{"compound": "RbNa4CuO2Se", "space_group": "P4/mmm, #123", "method": "r2SCAN+D3(BJ)", "remark": "without LO-TO splitting", "highest Γ-point phonon frequency [cm^-1]": 672}
{"compound": "ZrRh2Ni", "space_group": "P4/mmm, #123", "method": "HSE", "lowest optical phonon frequency at Γ (imaginary shown as negative) [cm^-1]": 161.3}
{"compound": "Cu2CdSiSTe2Se", "space_group": "Cm", "system": "+3.6% shear strain between [100] and [010]", "method": "HSE", "remark": "without LO-TO splitting", "highest Γ-point phonon frequency [cm^-1]": 455}
{"compound": "ilmenite-type ZnSnO3", "space_group": "R-3", "system": "+1.5% biaxial strain in the (0001) plane", "method": "r²SCAN", "volume [Å^3/atom]": 12}
{"compound": "CuPdNi2", "space_group": "P2/m, #10", "method": "optB88-vdW", "electronic density of states near the Fermi level (within about 0.4 eV) [states/eV per atom]": 1.332, "spin polarisation near the Fermi level [%]": -48.23, "maximum local spin moment [μB]": 0.586}
{"compound": "Pb5Se4Te", "space_group": "R-3m, #166", "method": "HSE", "a [angstrom]": 4.411, "c [angstrom]": 54.05, "ρ [g/cm³]": 8.093, "mean nearest-neighbour distance [angstrom]": 3.105, "shortest Pb nearest-neighbour distance [angstrom]": 3.088, "longest Pb–neighbour distance in the first coordination sphere [angstrom]": 3.226}
{"compound": "delta′-Ti2N", "method": "TM", "electronic density of states near the Fermi level (within about 0.2 eV) [states/eV per atom]": 0.447}
{"compound": "Ag3PS4", "space_group": "P-43m", "system": "+1.5% biaxial strain in the (111) plane, other dimensions held", "method": "GGA-PBEsol", "strain energy [meV per atom]": 4.059, "mean in-plane stress σ∥ (positive = tensile) [GPa]": 1.997}
{"compound": "TiIrFeGe", "space_group": "I-4m2, #119", "method": "RPA@r2SCAN", "formation energy per atom [eV atom⁻¹]": -0.5}
{"compound": "MgAg3", "space_group": "P63/mmc, #194", "system": "on the lattice of PdAg3", "method": "PBEsol+SOC", "electronic density of states near the Fermi level (within about 0.2 eV) [states/eV per atom]": 0.261}
{"compound": "AgGaSTe", "space_group": "I212121, #24", "method": "MACE-MPA-0 (machine-learned potential)", "B0 [GPa]": 42}
{"compound": "CdHg2Zn2Se5", "space_group": "I-4m2, #119", "method": "vdW-DF-cx", "formation energy per atom [eV atom⁻¹]": -0.4}
{"compound": "HfTa3Nb2C3", "space_group": "P3m1, #156", "method": "PET-OMat-S (machine-learned potential)", "volume [Å^3/atom]": 14}
{"compound": "SrLiBi", "space_group": "P63/mmc, #194", "method": "r²SCAN", "volume [Å^3/atom]": 30}
{"compound": "RbSnGaF6", "space_group": "P1, #1", "method": "HSE", "calculated VBM–CBM gap [eV]": 5.7}
{"compound": "Rb2I2BrCl3", "space_group": "R3m, #160", "method": "SG4", "longitudinal sound velocity vl (polycrystalline) [km s⁻¹]": 1.879, "S-wave velocity of the polycrystalline material [km s⁻¹]": 0.977, "elastic Debye temperature θD [K]": 99.64}
{"compound": "TiSi3C4", "space_group": "P3m1, #156", "system": "+2.4% uniaxial strain along [0001]", "method": "GFN1-xTB (tight binding)", "strain energy [meV per atom]": 5.937, "uniaxial stress (tension positive) [GPa]": 7.003}
{"compound": "Li2HfWO6", "space_group": "R-3, #148", "method": "GGA-PBEsol", "elastic modulus C13 [GPa]": 103.2, "elastic modulus C33 [GPa]": 245.1, "elastic modulus C44 [GPa]": 102.4, "Poisson's ratio νH in the Hill approximation": 0.239, "longitudinal sound velocity vl (polycrystalline) [km s⁻¹]": 5.941, "S-wave velocity of the polycrystalline material [km s⁻¹]": 3.478}
{"compound": "SrAuP", "space_group": "P-6m2, #187", "method": "r²SCAN", "formation energy per atom [eV atom⁻¹]": -1.0}
{"compound": "Ca3SrNb2O9", "space_group": "P-3m1, #164", "method": "r2SCAN+D3(BJ)", "formation energy per atom [eV atom⁻¹]": -3.1}
{"compound": "Bi2Cl2I3Br", "space_group": "P1, #1", "method": "rVV10", "polycrystalline shear modulus in the Voigt-Reuss-Hill approximation [GPa]": 5.10, "Hill-averaged Young's modulus [GPa]": 13.27, "Poisson's ratio νH in the Hill approximation": 0.301}
{"compound": "RhPt2NiAl4", "space_group": "Cmmm, #65", "method": "PET-OMat-S (machine-learned potential)", "remark": "without LO-TO splitting", "highest Γ-point phonon frequency [cm^-1]": 358}
{"compound": "L12 TaRh3", "system": "-1.2% uniaxial strain along [001]", "method": "GGA-PBEsol", "remark": "without LO-TO splitting", "highest Γ-point phonon frequency [cm^-1]": 234}
{"compound": "Ba2SrBr6", "space_group": "P-62m, #189", "method": "GGA-PBEsol", "elastic Debye temperature θD [K]": 182.2}
{"compound": "Rb2CaCdF6", "space_group": "Fm-3m, #225", "method": "GGA-PBEsol", "remark": "doubtful", "directionally averaged hole effective mass (harmonic mean) [m_e]": 1.536}
{"compound": "Ga2Al2N3As", "space_group": "P3m1, #156", "system": "+3% biaxial strain in the (0001) plane, other dimensions held", "method": "PET-MAD-S 1.6 (machine-learned potential)", "remark": "without LO-TO splitting", "highest Γ-point phonon frequency [cm^-1]": 695}
{"compound": "Li3NbO4", "space_group": "I4/mmm, #139", "method": "GGA-PBEsol", "lowest optical phonon frequency at Γ (imaginary shown as negative) [cm^-1]": -136.8}
{"compound": "BeZn3SeS3", "space_group": "Pmm2, #25", "method": "GGA-PBEsol", "formation energy per atom [eV atom⁻¹]": -0.8}
{"compound": "HfSn2PtS8", "space_group": "C2/m, #12", "system": "+3% biaxial strain in the (100) plane, other dimensions held", "method": "LDA", "calculated VBM–CBM gap [eV]": 0.5}
{"compound": "Hf2SnPtTe8", "space_group": "P3m1, #156", "method": "r2SCAN+rVV10", "remark": "without LO-TO splitting", "highest Γ-point phonon frequency [cm^-1]": 197}
{"compound": "La4CSeS2", "space_group": "P2/m", "method": "MS-PBEl", "calculated VBM–CBM gap [eV]": 0.0}
{"compound": "Heusler MnRh2Ge", "space_group": "Fm-3m, #225", "method": "GGA-PBEsol", "electronic density of states near the Fermi level (within about 0.2 eV) [states/eV per atom]": 0.533, "average Fermi velocity [10⁵ m/s]": 3.822, "spin polarisation near the Fermi level [%]": 4.30, "maximum local spin moment [μB]": 3.681}